DFT results

C₃₄H₂₀F₄O₂ (P-1, no. 2) (at 1.5 GPa) was studied in r2SCAN+rVV10, where its computed energy gap equals 1.1 eV. K₂ZnH₄ (I4/mmm, no. 139) was studied in LAK, where its volume equals 14 Å^3/atom. UPtIn (P-62m, no. 189) was studied in BLYP+SOC, where its D(E) averaged from about 0.2 eV below to about 0.2 eV above EF equals 1.651 states/eV per atom, its highest spin magnetic moment among all atomic sites equals 1.784 μ_B and its maximum absolute m_orb over all atomic sites equals 2.282 μ_B. Within r2SCAN+rVV10, PdSiSe₃ (C2/m, no. 12) (+2% axial strain along [100] at fixed cross-section) is found to have an electron effective mass m* of 0.39 m_e. Within optB86b-vdW, IrCu₄Ag (P3m1, no. 156) is found to have a D(E) averaged from about 0.2 eV below to about 0.2 eV above EF of 0.540 states/eV per atom. Within HSE06, V₂CoNi₃ (P4/mmm, no. 123) (remark: doubtful: the cell isn't fully relaxed) is found to have a D(E) averaged from about 0.2 eV below to about 0.2 eV above EF of 0.502 states/eV per atom, a spin polarization around the Fermi energy of -3.30 % and a highest spin magnetic moment among all atomic sites of 2.194 μ_B. Y3ScPt4Ag4 (Cm) (+1.2% uniaxial strain along [100]) was studied in r2SCAN+SOC, where its D(E) averaged from about 0.4 eV below to about 0.4 eV above EF equals 0.445 states/eV per atom. Within LDA, Ir₇Sn (Fm-3m, no. 225) (remark: doubtful) is found to have a D(E) averaged from about 0.2 eV below to about 0.2 eV above EF of 0.758 states/eV per atom. CH3F (P21/c) (at 2 GPa) was studied in TASK (remark: doubtful: the cells may differ in a second way, such as a distortion that only some of them made, so their differences needn't come from the stated change), where its computed energy gap equals 9.2 eV. Within LAK, WO₃ (P-42₁m, no. 113) (remark: doubtful) is found to have an electron effective mass m* of 0.39 m_e. In experiments on WO3 (P21/c), the electron mass is 0.9 m_e (298 K, approximate value). Within PBEsol, Pb2ScBiO6 (R-3) (+0.75% uniaxial strain along [0001]) is found to have a computed energy gap of 1.3 eV. ordered In₁.₅Ga₀.₅Ge₂O₇ (R-3m, no. 166) was studied in PBEsol, where its computed energy gap equals 1.2 eV.